SevenNet-l3i5 (machine-learned potential) predicts that tetragonal CrPd₁₂Sn₃ (P4/mmm) has an elastic stiffness coefficient c44 of 63.09 GPa, a Hill-averaged Poisson ratio of 0.359, a polycrystalline longitudinal sound velocity of 4.471 km s⁻¹, a vt (polycrystal) of 2.097 km s⁻¹ and a Debye temperature derived from elastic moduli of 277.7 K.

DFT-HSE06 gives trigonal Hg₂ZnSb₂ (P3m1) (-1% biaxial strain in the (0001) plane) an electronic DOS in a window of about ±0.2 eV centered on the Fermi energy of 0.332 states/eV per atom.

DFT (LDA) predicts that BaPtTeS6 (P-31c) (remark: doubtful: it includes the strain energy of another functional's geometry) has an energy relative to the P312 ordering of 0.318 meV/atom.

r²SCAN+rVV10 gives C10H7P3 (P-1) an atomic volume of 12.3 Å³ per atom.